Bi6Ti3WO18 in P1; DFT-r2SCAN; number of 6s electrons per bismuth atom in filled states: 1.8; centroid of the occupied Bi 6s PDOS (E_VBM = 0): -8.00 eV; number of 6p electrons per bismuth atom in filled states: 1.3; centroid of the occupied Bi 6p PDOS (E_VBM = 0): -3.52 eV; number of 3d electrons per titanium atom in filled states: 2.0; centroid of the occupied Ti 3d PDOS (E_VBM = 0): -3.07 eV
LaSiP3 in Pna2_1; DFT-r2SCAN; Si–P nearest-neighbor distance: 2.19 Å; closest P–P contact distance: 2.25 Å; La–P nearest-neighbor distance: 2.98 Å
Hf3AuC in Cmcm; DFT-r2SCAN; average Bader charge of Hf: 1.53 e; average Bader charge of Au: -2.24 e; average Bader charge of C: -2.34 e
Li2AgTcCl8 in C2/m; DFT-r2SCAN; electron effective mass for density of states calculations: 3.4 mₑ; Nc at 300 K: 1.5e+20 cm^-3; gap to the next-higher conduction band in the same spin channel: 0.88 eV; effective mass (holes): 0.47 mₑ; mdh*: 1.7 mₑ; 300 K effective density of valence-band states NV: 5.5e+19 cm^-3
Chevrel-phase LaMo6Se8; DFT-r2SCAN; magnetic moment per atom: 0.05 Bohr magnetons per atom
W2Cr3Fe in R-3m; DFT-r2SCAN; imaginary part of the dielectric constant due to interband transitions at 3 eV: 24; imaginary part of the dielectric constant due to interband transitions at 5 eV: 19
Rb2OsF8 in Imm2; r²SCAN shifted to the HSE06 gap with spin–orbit coupling; refractive index along the a axis at 589 nm: 1.59; refractive index along the b axis at 589 nm: 1.59; index of refraction for c-polarized light (589 nm): 1.55
La2BiO5 in C2; DFT-HSE06; computed smallest direct gap: 2.50 eV; computed SOC-corrected band gap: 2.02 eV; computed minimum direct band gap with spin-orbit coupling: 2.46 eV
TaP4S4Cl5 in P-1; r²SCAN+rVV10; conduction-band effective mass: 25.00 mₑ
CuAg7Zn4 in P-1; DFT-r2SCAN; Cu-site Vzz: 1.31 ×10²¹ V/m²; quadrupole asymmetry parameter for copper: 0.48; modulus of the copper nuclear quadrupole coupling e²Qq/h: 6.96 MHz; highest NQR transition frequency for Cu: 3.61 MHz
PbBi2O6 in P4_2/mnm; DFT-r2SCAN; imaginary part of the dielectric constant due to interband transitions at 3 eV: 2.4; imaginary part of the dielectric constant due to interband transitions at 5 eV: 3.4
VAsO2 in C2/m; r²SCAN+U; V-site Vzz: -7.49 ×10²¹ V/m²; quadrupole asymmetry parameter for vanadium: 0.43; modulus of the vanadium nuclear quadrupole coupling e²Qq/h: 9.41 MHz; highest NQR transition frequency for V: 1.98 MHz; As-site Vzz: 28.0 ×10²¹ V/m²; quadrupole asymmetry parameter for arsenic: 0.02
C13H9BrN4 in Cc; r²SCAN+rVV10; energy spacing of the two uppermost valence bands: 0.13 eV
RbKCoCl4 in P2_1/m; r²SCAN+U+rVV10; magnetic moment per atom: 0.00 Bohr magnetons per atom
V2Ir3Pt3 in Pm; r²SCAN with spin–orbit coupling; magnetocrystalline anisotropy energy per unit volume: 0.61 MJ/m³; anisotropy energy E_ani: 0.22 meV per magnetic atom; spin magnetization: 0.06 T
Ta6Cr5Al in Immm; DFT-r2SCAN; average Bader charge of Ta: 0.25 e; average Bader charge of Cr: -0.32 e; average Bader charge of Al: 0.09 e
BaPd4SnP2 in P4/mmm; DFT-r2SCAN; number of 5p electrons per tin atom in filled states: 2.5; occupied Sn 5p band center relative to the Fermi level: -3.76 eV; number of 3p electrons per phosphorus atom in filled states: 3.9; occupied P 3p band center relative to the Fermi level: -3.58 eV
MoS2Br12 in C2/m; r²SCAN+U+rVV10; conduction-band effective mass: 33.00 mₑ
Sc2MoGe2 in P4/mbm; DFT-r2SCAN; magnetic moment per atom: 0.00 Bohr magnetons per atom
TaRh2Zn in I4/mmm; DFT-r2SCAN; plasma energy: 4.24 eV; rms band velocity at the Fermi level: 3.79 ×10⁵ m/s; resistivity–mean free path product (ρλ): 11.5 ×10⁻¹⁶ Ω m²; minimum plasma energy ħω_p: 2.26 eV; max. plasma freq.: 4.94 eV; product of resistivity and electron mean free path along the most favourable axis: 8.58 ×10⁻¹⁶ Ω m²
ordered Ta0.2Nb0.8Mo in P4/mmm; DFT-r2SCAN; average atomic basin volume of tantalum from Bader analysis: 15.6 Å3; average atomic basin volume of niobium from Bader analysis: 15.0 Å3; average atomic basin volume of molybdenum from Bader analysis: 18.2 Å3
C4H12AgNS5 in Cc; r²SCAN+rVV10; average Bader charge of Ag: 0.41 e; average Bader charge of C: 0.22 e; average Bader charge of N: -1.06 e; average Bader charge of H: 0.08 e; average Bader charge of S: -0.24 e
MgRhF6 in R-3; DFT-r2SCAN; average Bader charge of Mg: 1.81 e; average Bader charge of Rh: 2.08 e; average Bader charge of F: -0.65 e
CaTi2O5 in Pbam; r²SCAN shifted to the HSE06 gap; optical absorption edge at 1 μm⁻¹ (direct transitions only): 4.39 eV; computed E_onset − Eg: 0.10 eV; optical absorption edge at 10 μm⁻¹ (direct transitions only): 4.88 eV; direct absorption coefficient at 589 nm: 0.00 per μm; limiting efficiency of a 0.5-micrometre-thick solar cell based on the direct absorption spectrum: 0.0 %
CaIrZn11 in C2/m; DFT-r2SCAN (remark: metallic, and in good metals electrons carry most of the heat); ratio of bulk to shear moduli (K/G): 2.28; P-wave velocity VP: 4.36 km/s; transverse wave speed cT: 2.30 km/s; vm: 2.57 km/s; θ_Debye: 307 K; κL,min: 0.80 W/m-K
Pt8Ge2B in C2/m; DFT-r2SCAN; average volume per atom: 15.2 Å³ per atom
ScNi9Ge2 in P4/mmm; DFT-r2SCAN; C11: 272 GPa; C12: 147 GPa; C13: 161 GPa; C33: 262 GPa; C44: 115 GPa; C66: 104 GPa
SrPdGe2 in Cmcm; DFT-r2SCAN; Sr-site Vzz: 2.53 ×10²¹ V/m²; quadrupole asymmetry parameter for strontium: 0.36; modulus of the strontium nuclear quadrupole coupling e²Qq/h: 18.7 MHz; highest NQR transition frequency for Sr: 3.08 MHz; Pd-site Vzz: -3.55 ×10²¹ V/m²; quadrupole asymmetry parameter for palladium: 0.73
KMgAs in P4/nmm; r²SCAN+rVV10; in-plane (ab) hole effective mass: 0.55 mₑ; hole mass parallel to the c-axis: 15 mₑ
LaNiB4 in I4/mmm; DFT-r2SCAN; computed band gap Eg: 0.00 eV
scandium fluoride (ScF3) in Pm-3m; r²SCAN with spin–orbit coupling; conduction-band spin-splitting coefficient α: 0.00 eV Å
PbHfSi2O7 in C2; DFT-r2SCAN; effective mass of electrons at an angle of 24° to the crystallographic c axis: 0.65 mₑ; electron effective mass along the b axis: 1.3 mₑ; electron effective mass along an axis tilted 3 degrees from [101]: 3.0 mₑ